Crystal; System; Functional; Remark; Result
a-InGaZnO (In:Ga:Zn = 3:1:1); "O atom (bonded to 2 In and 1 Ga; 3.51 Å from the defect) at an O vacancy holding one H (charge +1; as H on metal; the missing O was bonded to 3 In; nearest metals In at 2.1 Å, In at 2.1 Å, In at 2.1 Å, Ga at 3.5 Å and In at 3.8 Å)"; HSE06 on r2SCAN geometries; "such values missed their lab check; a learned potential made the glass"; quadrupole coupling C_Q of ¹⁷O 4.52 MHz
amorphous InGaZnO4 (cooled at 270 K/ps); "O atom (bonded to 1 In, 1 Ga and 1 Zn; 3.53 Å from the defect) at an O vacancy holding two H (charge +2; as one H on metal and a hydroxyl; the missing O was bonded to 3 Zn; nearest metals Zn at 1.8 Å, Zn at 2.2 Å, Zn at 2.5 Å, Zn at 3.2 Å and In at 3.7 Å)"; HSE06 on r2SCAN geometries; "such values missed their lab check; a learned potential made the glass"; quadrupole coupling C_Q of ¹⁷O 4.22 MHz
a-InGaZnO (In:Ga:Zn = 1:2:1); "O atom (bonded to 2 In and 1 Ga; 3.81 Å from the defect) (the lower in coupling of 2 such) at an O vacancy holding two H (charge 0; as two H on metals; the missing O was bonded to 3 In; nearest metals In at 2.1 Å, In at 2.1 Å, In at 2.1 Å, Ga at 3.2 Å and Zn at 3.7 Å)"; LAK on r2SCAN geometries; "such values missed their lab check; a learned potential made the glass"; quadrupole coupling C_Q of ¹⁷O 3.85 MHz
amorphous In-Ga-Zn oxide (In:Ga:Zn = 1:1:2); "O atom (bonded to 2 Ga and 1 Zn; 3.66 Å from the defect) at interstitial H (charge +1; as a hydroxyl; nearest metals Ga at 2.4 Å, Zn at 2.6 Å, Zn at 2.8 Å, Ga at 2.8 Å and In at 3.0 Å)"; LAK on r2SCAN geometries; "such values missed their lab check; a learned potential made the glass"; quadrupole coupling C_Q of ¹⁷O -3.84 MHz
a-InGaZnO (In:Ga:Zn = 2:1:1); O atom (bonded to 2 In, 1 Ga and 1 Zn at 1.85 to 2.33 Å), pristine, quenched model 5; HSE06 on r2SCAN geometries; "such values missed their lab check; a learned potential made the glass"; quadrupole coupling C_Q of ¹⁷O -1.91 MHz
a-InGaZnO (In:Ga:Zn = 10:1:1); "O atom (bonded to 4 In; 2.56 Å from the defect) at an O vacancy (charge +2; the missing O was bonded to 4 In; nearest metals In at 2.2 Å, In at 2.5 Å, In at 2.6 Å, In at 2.6 Å and In at 3.7 Å)"; r2SCAN meta-GGA; "such values missed their lab check; a learned potential made the glass"; "quadrupole coupling C_Q of ¹⁷O -2.63 MHz; field-gradient asymmetry η 0.53"
amorphous In-Ga oxide (In:Ga = 1:1); "O atom (bonded to 3 In and 1 Ga; 2.64 Å from the defect) at interstitial H (charge -1; as a hydroxyl; nearest metals Ga at 2.3 Å, In at 2.5 Å, In at 2.7 Å, In at 2.7 Å and In at 2.9 Å)"; LAK on r2SCAN geometries; "such values missed their lab check; a learned potential made the glass; metals trap two of the electrons, and in HSE06 such forms are almost never as stable as charge +1"; quadrupole coupling C_Q of ¹⁷O -2.77 MHz
a-InGaZnO (In:Ga:Zn = 3:1:2); "O atom (bonded to 2 In and 2 Zn; 2.58 Å from the defect) at an O vacancy holding one H (charge +1; as H on metal; the missing O was bonded to 3 In and 1 Ga; nearest metals In at 2.0 Å, In at 2.2 Å, In at 2.3 Å, Ga at 2.8 Å and Zn at 3.2 Å)"; HSE06 on r2SCAN geometries; "such values missed their lab check; a learned potential made the glass"; quadrupole coupling C_Q of ¹⁷O -1.67 MHz
amorphous In-Zn oxide (In:Zn = 1:2); "O atom (neighbours In at 2.04 Å (which has 4 O), Zn at 2.05 Å (5 O), Zn at 2.06 Å (4 O), In at 2.20 Å (4 O); 2.32 Å from the defect) at an O vacancy holding one H (charge +1; as H on metal; the missing O was bonded to 4 In; nearest metals In at 1.9 Å, In at 2.2 Å, In at 2.5 Å, Zn at 2.9 Å and In at 2.9 Å)"; HSE06 on r2SCAN geometries; "such values missed their lab check; a learned potential made the glass"; "quadrupole coupling C_Q of ¹⁷O 4.24 MHz; field-gradient asymmetry η 0.27"
amorphous In-Ga mixed oxide with a molar In-to-Ga ratio of 2:1; "O atom (bonded to 1 In and 2 Ga; to 2 In and 2 Ga without the defect; 2.98 Å from the defect) at interstitial H (charge -1; as H on metal; nearest metals Ga at 1.5 Å, Ga at 2.6 Å, Ga at 2.9 Å, In at 2.9 Å and In at 3.3 Å)"; LAK on r2SCAN geometries; "such values missed their lab check; a learned potential made the glass; usually not the lowest form at this charge; includes a lasting rearrangement of the glass"; quadrupole coupling C_Q of ¹⁷O -3.64 MHz
amorphous In-Zn mixed oxide with a molar In-to-Zn ratio of 1:1; "O atom (bonded to 4 In; 3.37 Å from the defect) at interstitial H (charge -1; as H on metal; nearest metals Zn at 1.6 Å, In at 1.9 Å, Zn at 2.4 Å, Zn at 2.7 Å and In at 2.8 Å)"; LAK on r2SCAN geometries; "such values missed their lab check; a learned potential made the glass; usually not the lowest form at this charge"; quadrupole coupling C_Q of ¹⁷O 2.76 MHz
a-InGaZnO (In:Ga:Zn = 1:1:4); "O atom (bonded to 1 Ga and 3 Zn; 2.92 Å from the defect) at an O vacancy holding one H (charge +1; as H on metal; the missing O was bonded to 4 Zn; nearest metals Zn at 1.9 Å, Zn at 2.1 Å, Zn at 2.4 Å, Zn at 2.8 Å and Zn at 2.9 Å)"; LAK on r2SCAN geometries; "such values missed their lab check; a learned potential made the glass"; quadrupole coupling C_Q of ¹⁷O 2.07 MHz